crystal	space group	case	method	result
monoclinic Cu11 Sb3	Pm, no. 6	cobalt at the copper position (CoCu) (site 6 of 6), 1 in 22	r2SCAN+rVV10	density of electronic states g(E) within roughly 0.4 eV on either side of the Fermi level 0.253 states/eV per atom; near-E_F spin polarization -8.12 %; maximum site-projected spin moment 1.762 Bohr magnetons
CaPt3PdB	P6/mmm	Sr substituting for Ca (18-fold site), 16.7% Sr	HSE06	density of electronic states g(E) within roughly 0.4 eV on either side of the Fermi level 0.318 states/eV per atom
trigonal Fe8 Pt1 Ti3	P3m1, no. 156	neutral vacant titanium site (VTi) (next to 12 Fe, 1 Pt and 3 Ti), 36-atom cell	PBEsol	density of electronic states g(E) within roughly 0.4 eV on either side of the Fermi level 1.172 states/eV per atom; near-E_F spin polarization -3.87 %; net spin magnetisation per cell 26.21 Bohr magnetons; maximum site-projected spin moment 1.579 Bohr magnetons
orthorhombic Co1 Si3 Sm1	Fmm2, no. 42	-	HSE03	density of electronic states g(E) within roughly 0.4 eV on either side of the Fermi level 0.393 states/eV per atom; maximum site-projected spin moment 5.288 Bohr magnetons
monoclinic Ag1 Au1 S8 V4	Cm, no. 8	-	vdW-DF3-opt1	density of electronic states g(E) within roughly 0.4 eV on either side of the Fermi level 0.594 states/eV per atom
SnGe5	P21/m	-	vdW-DF-cx	density of electronic states g(E) within roughly 0.4 eV on either side of the Fermi level 0.068 states/eV per atom
tetragonal La1 Ni4 Pd8	I4/mmm, no. 139	neutral nitrogen interstitial defect (N_{i}), 26-atom cell	r2SCAN	density of electronic states g(E) within roughly 0.4 eV on either side of the Fermi level 0.845 states/eV per atom; near-E_F spin polarization -42.58 %; net spin magnetisation per cell 7.167 Bohr magnetons; maximum site-projected spin moment 1.006 Bohr magnetons
HfZrW2C4	C2/m	neutral Zr-on-W antisite, 32-atom cell	HSE06	density of electronic states g(E) within roughly 0.4 eV on either side of the Fermi level 0.238 states/eV per atom
tetragonal La2 P4 Rh3 Zn1	P-4m2, no. 115	-	HSEsol	density of electronic states g(E) within roughly 0.4 eV on either side of the Fermi level 0.278 states/eV per atom
rhombohedral Rh3 Si1 Y2	R-3m, no. 166	neutral boron interstitial defect (B_{i}), 24-atom cell	LDA	density of electronic states g(E) within roughly 0.4 eV on either side of the Fermi level 0.485 states/eV per atom
Zr2Ti3NbN6	P3m1	-	HSE06	density of electronic states g(E) within roughly 0.4 eV on either side of the Fermi level 0.323 states/eV per atom
MgAu5Ag2	C2/m	neutral Ag-on-Mg antisite, 32-atom cell	LDA	density of electronic states g(E) within roughly 0.4 eV on either side of the Fermi level 0.292 states/eV per atom
W5Mo3	Pmm2	neutral Mo vacancy (next to 2 Mo and 6 W), 32-atom cell	HSE06	density of electronic states g(E) within roughly 0.4 eV on either side of the Fermi level 0.386 states/eV per atom
tetragonal Mg8 Y1 Zn4	I4/mmm, no. 139	lithium at the magnesium position (LiMg) (14-fold site), 1 in 32	HSE06	density of electronic states g(E) within roughly 0.4 eV on either side of the Fermi level 0.295 states/eV per atom
IrO2	Pa-3	F substituting for O, 1 in 16	HSE06	density of electronic states g(E) within roughly 0.4 eV on either side of the Fermi level 0.470 states/eV per atom
cubic Ag1 W3	Pm-3m, no. 221	-	r2SCAN+SOC	density of electronic states g(E) within roughly 0.4 eV on either side of the Fermi level 0.573 states/eV per atom
YRuPdSi2	I-4m2	Zn substituting for Si, 1 in 10	r2SCAN	density of electronic states g(E) within roughly 0.4 eV on either side of the Fermi level 0.411 states/eV per atom
tetragonal C2 Ca1 Co1 Fe1	I-4m2, no. 119	boron at the carbon position (BC), 25% B	MS1	density of electronic states g(E) within roughly 0.4 eV on either side of the Fermi level 0.355 states/eV per atom
monoclinic C4 O3 Ti8	C2/m, no. 12	neutral vacant titanium site (VTi) (next to 2 C and 3 O), 30-atom cell	HSE06	density of electronic states g(E) within roughly 0.4 eV on either side of the Fermi level 0.310 states/eV per atom
orthorhombic C1 N2 Nb1 W2	Amm2, no. 38	-	LAK	density of electronic states g(E) within roughly 0.4 eV on either side of the Fermi level 0.297 states/eV per atom
orthorhombic Ge3 Mo1 Pd2	Pmc2_1, no. 26	neutral molybdenum-on-germanium antisite defect (MoGe) (next to 2 Ge, 1 Mo and 5 Pd), 24-atom cell	PBEsol	density of electronic states g(E) within roughly 0.4 eV on either side of the Fermi level 0.381 states/eV per atom
tetragonal Ba2 Ga4 In3 Zn1	P-4m2, no. 115	-	PBEsol	density of electronic states g(E) within roughly 0.4 eV on either side of the Fermi level 0.317 states/eV per atom
hexagonal Al1 Sb2 Y6	P-62m, no. 189	neutral aluminum-on-antimony antisite defect (AlSb), 27-atom cell	PBEsol	density of electronic states g(E) within roughly 0.4 eV on either side of the Fermi level 1.366 states/eV per atom
IrRh2	I41/amd	-	r2SCAN+SOC	density of electronic states g(E) within roughly 0.4 eV on either side of the Fermi level 1.172 states/eV per atom